DFT results

r²SCAN+SOC gives a neutral Zn interstitial in La2Pd5Zn2 (P4/mmm) (36-atom cell, from the pure elements) (remark: doubtful: it includes the strain energy of another functional's geometry) a defect formation enthalpy ΔH_f of 1.05 eV. LDA gives a neutral Pd_Cr center in tetragonal CrPd6Sn (P4/mmm) (relative to the pure elements, supercell of 32 atoms) (remark: doubtful: it includes the strain energy of another functional's geometry) a defect formation enthalpy ΔH_f of -0.19 eV. r²SCAN+SOC predicts that a neutral V_S center (next to 1 Au and 2 Sc) in monoclinic BaScAuS3 (P21/m) (relative to the pure elements, supercell of 48 atoms) (remark: doubtful: it includes the strain energy of another functional's geometry) has a defect formation enthalpy ΔH_f of 1.52 eV. HSE06 predicts that tetragonal HfVAu4 (101) (P4/mmm) (d_slab = 12.8 Å) (remark: doubtful: it includes the strain energy of another functional's geometry) has a specific surface energy of 1.58 J/m². PET-OMat-S (machine-learned potential) predicts that orthorhombic TlPbBr3 (Cmcm) has a formation enthalpy of -1.06 eV atom⁻¹. GLLB-SC gives monoclinic ordered HfS0.2Se1.8 (Cm) (remark: doubtful) an average electron effective mass of 0.54 m_e. PBEsol gives orthorhombic RaAg2SnSe4 (I222) a formation enthalpy of -0.69 eV atom⁻¹. HISS gives a sheet of YGaI4 (C2/m) (2 layers) a computed energy band gap of 2.26 eV. PBEsol gives tetragonal scandium monotelluride (110) (P4/nmm) (d_slab = 14.1 Å) an electron work function of 3.46 eV. r²SCAN gives a Sr_Ba center (site 1 of 2) in trigonal barium bromide (P31m) (1/9 substitution) a unit-cell edge length a of 8.525 Å, a c lattice constant of 4.818 Å, an avg. dopant–NN distance (9 neighbors) of 3.272 Å and an atomic volume change ΔΩ/Ω_0 of -1.579 %. r²SCAN predicts that tetragonal MnFe3CoNi (110) (P4mm) (d_slab = 6.9 Å) has a magnetic moment per atom of 2.46 μB/atom. TASK gives cubic SrCaSn (110) (F-43m) (d_slab = 10.9 Å) a computed energy band gap of 1.23 eV. HSE06 predicts that orthorhombic SrPt2In3 (110) (Cmcm) (d_slab = 6.7 Å) (remark: doubtful: it includes the strain energy of another functional's geometry) has a specific surface energy of 0.71 J/m². HSE12s gives rhombohedral BaGdO3 (10-10) (R-3c) (d_slab = 7.1 Å) a computed energy band gap of 1.76 eV. r²SCAN gives trigonal IrCo4Ni3 (11-20) (P3m1) (d_slab = 6.3 Å) a magnetic moment per atom of 1.30 μB/atom. r²SCAN+D3(BJ) predicts that monoclinic titanium trisulfide (P21/m) has a formation enthalpy of -1.24 eV atom⁻¹. r²SCAN predicts that a (001)-oriented film of La8PdSn2 (around 13 Å in thickness, indices relative to the ordered structure's axes, outermost La exchanged for Sc) has a density of states N(E) averaged over approximately E_F ± 0.2 eV of 0.979 states/eV per atom. PBEsol+DMFT predicts that Hf2Co12Si7 (P-6) has a highest long-lived on-site d-electron moment in the paramagnetic (PM) phase of 0.198 Bohr magnetons and a max. d-shell μ_inst of 1.443 Bohr magnetons. r²SCAN gives orthorhombic RbBaBr3 (Pmmn) (remark: doubtful) a direction-averaged hole mass m_h (harmonic mean) of 3.118 m_e. PBEsol predicts that monoclinic Au3Sn2Bi2 (110) (C2/m) (d_slab = 8.1 Å) has a specific surface energy of 0.52 J/m². HSE06 predicts that a Sc_Zr center in orthorhombic ZrTa3C4 (Pmmm) (1/4 substitution) has a density of states N(E) averaged over approximately E_F ± 0.4 eV of 0.270 states/eV per atom. r²SCAN+SOC gives a Zn_Cu center in tetragonal Au2CuIn2Sn (P-4m2) (1/4 substitution) (remark: doubtful: it includes the strain energy of another functional's geometry) a substitution energy E_sub of -0.72 eV. r²SCAN+SOC predicts that an In_Al center in monoclinic Pt4Pd3Al (C2/m) (1/4 substitution) (remark: doubtful: it includes the strain energy of another functional's geometry) has a substitution energy E_sub of 1.24 eV. r²SCAN+rVV10 predicts that a neutral N_i center in monoclinic ordered Sc0.375In0.25Al0.375N (P2/m) (relative to the pure elements, supercell of 32 atoms) has a defect formation enthalpy ΔH_f of 3.67 eV. HSE06 predicts that the (110) surface of MnCo3Ga4 (P4/mmm) (7.9 Å film) has a magnetic moment per atom of 1.03 μB/atom. PBEsol gives a neutral V_Cd center (site 3 of 7) in trigonal ordered Cd0.875Hg0.125Se (P3m1) (relative to the pure elements, supercell of 48 atoms) a defect formation enthalpy ΔH_f of 3.16 eV. HSE12s predicts that a neutral V_Zr center in tetragonal Zr2NbSi2 (P4/mbm) (30-atom supercell) has a density of states N(E) averaged over approximately E_F ± 0.4 eV of 0.436 states/eV per atom. PBEsol predicts that a (100)-oriented film of RuCoNiAl (roughly 7 Å in thickness, outermost Al sites occupied by Ir) has a computed energy band gap of 0.00 eV. HISS gives the (101) surface of Sc3PdAg2 (P4/mmm) (9.5 Å film) a density of states N(E) averaged over approximately E_F ± 0.2 eV of 0.593 states/eV per atom. HSE06+D3(BJ) predicts that trigonal ZrSi3S8 (P-3m1) has a computed energy band gap of 1.09 eV. r²SCAN gives an As_Se center in orthorhombic BaYAgS2Se (Cmcm) (1/6 substitution) a substitution energy E_sub of 2.29 eV. r²SCAN predicts that an As_Ge center in tetragonal TiVGe (P4/nmm) (1/8 substitution) has a density of states N(E) averaged over approximately E_F ± 0.4 eV of 0.541 states/eV per atom.